We ran transition-state theory on ωB97M-V//r2SCAN+rVV10 on the reaction MoO2Cl2 → MoO2Cl* + Cl* at a full inhibitor layer of butanethiol (bound by BuSH + OH* → C4H9S* + H2O; 3.8 per nm²) on (-111) facet of monoclinic HfO₂ bearing 2.3 terminal and 2.3 bridging hydroxyl (OH) groups per square nanometer (1.31 nm² cell, gas at 10 Pa) (remark: not checked against measurements; from a constrained structure, not a true saddle; in the adsorbed product the ligand only bridges to the surface; the product can fall back, so it assumes a further step that takes 1 s; the top may be a constrained point on the way into the layer; the top of the way in, as none of the reaction's own was located; with estimated vibrations) and found that its log10 of the net rate per site in s⁻¹, ignoring competing reactions (250 °C) is -1.7, its log10 of the net rate per site in s⁻¹, ignoring competing reactions (400 °C) is -4.2 and its log10 of the net rate per site in s⁻¹, ignoring competing reactions (550 °C) is -5.8.

When the reaction O-[C3H9Si]* + Al(iBu)3 → O-Al(iBu)2* + [C3H9Si]iBu (Al(iBu)3 = triisobutylaluminium) at a full inhibitor layer of (dimethylamino)trimethylsilane (bound by SiMe3(NMe2) + H* → SiC3H9* + C2H7N; 2.8 per nm²), less one molecule per cell, on amorphous SiO2 with 4.1 OH per nm² (1.45 nm² cell) is calculated with r2SCAN+rVV10 (remark: not checked against measurements; one patch of a glass that a learned potential made; the slab has a lower form), the transition-state energy (relative to the separated reactants) is 1.42 eV and the activation barrier (from the adsorbed state) is 2.50 eV.

We ran transition-state theory on optB88-vdW//r2SCAN+rVV10 on the reaction [C8H18O3P]* + MoCl5 → Cl* + [C8H18O3P]MoCl4* at a full inhibitor layer of octylphosphonic acid (bound by OctPO3H2 → PC8H18O3* + ½ H2; 5.4 per nm²), less one molecule per cell, on clean W(110) (1.48 nm² cell, gas at 10 Pa) (remark: not checked against measurements; from a constrained structure, not a true saddle; the adsorbed precursor is ionized, so this holds only at about one per cell; the product can fall back, so it assumes a further step that takes 1 s; the reference layer relaxed to a lower form; with estimated vibrations) and found that its log10 of the net rate per site in s⁻¹, ignoring competing reactions (250 °C) is 2.5, its log10 of the net rate per site in s⁻¹, ignoring competing reactions (400 °C) is 0.1 and its log10 of the net rate per site in s⁻¹, ignoring competing reactions (550 °C) is -2.4.

We ran rev-vdW-DF2//r2SCAN+rVV10 on the reaction MoOCl4 → MoOCl3* + Cl* on Ru(0001) with 1 ML of H in fcc hollow sites (1.01 nm² cell) (remark: r2SCAN+rVV10 missed its lab check on barriers; crowded by its periodic images; the adsorbed molecule is an ion; the saddle may be that of another motion) and found that its activation barrier (from the adsorbed state) is 0.74 eV.

We ran optB88-vdW//r2SCAN+rVV10 on an inhibitor layer of phenylphosphonic acid (bound by PhPO3H2 → PC6H6O3* + ½ H2) on bare (100) face of TiN (1.78 nm² cell) (remark: r2SCAN+rVV10 missed its lab check on layers' densities and losses; its electronic state is in doubt) and found that its saturation coverage (until sites run out or further molecules gain over 2.0 eV less than the first) is 4.5 molecules per nm².

We ran transition-state theory on rev-vdW-DF2//r2SCAN+rVV10 on the reaction O-H* + Ru(EtCp)2 → O-Ru(EtCp)* + EtCpH (Ru(EtCp)2 = bis(ethylcyclopentadienyl)ruthenium) on Si₀.₅Ge₀.₅(100) with Si–Ge dimers each carrying OH on the Si and H on the Ge, the OH alternating sides along the row (1.22 nm² cell, gas at 10 Pa) (remark: this method missed its lab check on sticking probabilities; one random arrangement of the alloy) and found that its Arrhenius activation energy of the reaction from the adsorbed state (250 °C) is 1.88 eV, its log10 of the rate constant of the reaction from the adsorbed state in s⁻¹ (250 °C) is -6.6, its log10 of the reverse rate constant in s⁻¹ (250 °C) is 7.3 and its log10 of the reaction probability per collision (250 °C) is -16.5.

When H2 adsorbed on a full inhibitor layer of 3-hexyne (bound by hexyne + H* → C6H11*; 2.7 per nm²) on native oxide of molybdenum, modeled as amorphous MoO₃ with 4.1 OH per nm² (1.46 nm² cell) is calculated with r2SCAN+rVV10 (remark: one patch of a glass that a learned potential made), the shortest distance from the molecule's H to the surface's Mo is 3.19 Å and the net Bader charge of the adsorbed molecule is 0.00 e.

We ran transition-state theory on optB88-vdW//r2SCAN+rVV10 on tetrakis(dimethylamido)hafnium adsorbed on a full inhibitor layer of butanoic acid (bound by nPrCOOH → C4H7O2* + ½ H2; 6.1 per nm²) on clean Cu(111) (1.48 nm² cell, gas at 10 Pa) (remark: not checked against measurements; with estimated vibrations) and found that its log10 of the equilibrium fractional coverage by the intact molecule, ignoring reactions (250 °C) is -8.5.

We ran transition-state theory on optB88-vdW//r2SCAN+rVV10 on bis(ethylcyclopentadienyl)ruthenium adsorbed on a full inhibitor layer of butylphosphonic acid (bound by BuPO3H2 → PC4H10O3* + ½ H2; 5.4 per nm²) on clean Co(0001) (1.47 nm² cell) (remark: not checked against measurements; with estimated vibrations) and found that its log10 of the rate constant of molecular desorption in s⁻¹ (150 °C) is 11.6 and its log10 of the rate constant of molecular desorption in s⁻¹ (250 °C) is 12.9.

When the reaction Si-H* + Hf(NMe2)4 → Si-NMe2* + HfH(NMe2)3 (Hf(NMe2)4 = tetrakis(dimethylamido)hafnium) on (0001) surface of β-Si₃N₄ bearing 6.0 Si-H bonds and 6.0 NH groups per square nanometer (1.50 nm² cell) is calculated with rev-vdW-DF2//r2SCAN+rVV10 (remark: r2SCAN+rVV10 missed its lab check on barriers), the activation barrier (from the adsorbed state) is 1.28 eV and the transition-state energy (relative to the separated reactants) is 0.62 eV.

When tricarbonyl(trimethylenemethane)ruthenium adsorbed on a full inhibitor layer of aniline (bound by aniline → C6H6N* + H*; 2.7 per nm²) on bare a-Al₂O₃ (1.11 nm² cell) is calculated with rev-vdW-DF2//r2SCAN+rVV10 (remark: not checked against measurements; one patch of a glass that a learned potential made), the molecular adsorption energy (negative if bound) is -0.87 eV.

We ran r2SCAN+rVV10 on (dimethylamino)trimethylsilane adsorbed on clean Rh(111) (0.99 nm² cell) (remark: r2SCAN+rVV10's magnetism here may be an artefact) and found that its molecular adsorption energy (negative if bound) is -1.53 eV.

When bis(ethylcyclopentadienyl)ruthenium adsorbed on a full inhibitor layer of aniline (bound by aniline → C6H6N* + ½ H2; 4.3 per nm²) on bare (110) face of NiAl (0.92 nm² cell) is calculated with rev-vdW-DF2//r2SCAN+rVV10 (remark: not checked against measurements), the molecular adsorption energy (negative if bound) is -0.69 eV.

We ran transition-state theory on optB88-vdW//r2SCAN+rVV10 on MoO2Cl2 adsorbed on a full inhibitor layer of benzenethiol (bound by PhSH → C6H5S* + ½ H2; 2.0 per nm²), less one molecule per cell, on clean Mo(110) (1.54 nm² cell) (remark: not checked against measurements; with estimated vibrations) and found that its Arrhenius activation energy of molecular desorption (400 °C) is 4.22 eV, its log10 of the rate constant of molecular desorption in s⁻¹ (250 °C) is -22.5, its log10 of the rate constant of molecular desorption in s⁻¹ (400 °C) is -13.4 and its log10 of the rate constant of molecular desorption in s⁻¹ (550 °C) is -7.7.

We ran transition-state theory on HSE06-D3(BJ)//r2SCAN+rVV10 on the reaction O-H* + Ru(EtCp)2 → O-Ru(EtCp)* + EtCpH (Ru(EtCp)2 = bis(ethylcyclopentadienyl)ruthenium) at a full inhibitor layer of aniline (bound by aniline + OH* → C6H6N* + H2O; 4.3 per nm²), less one molecule per cell, on a-InGaZnO₄ with a surface OH coverage of 6.9 per nm² (1.16 nm² cell, gas at 10 Pa) (remark: not checked against measurements; a spectator ligand has slipped on or left its metal; an upper limit; crowded by its periodic images; from a constrained structure, not a true saddle; one patch of a glass that a learned potential made; the slab has a lower form; with estimated vibrations) and found that its Arrhenius activation energy of the reaction from the adsorbed state (250 °C) is 3.90 eV and its log10 of the rate constant of the reaction from the adsorbed state in s⁻¹ (250 °C) is -24.9.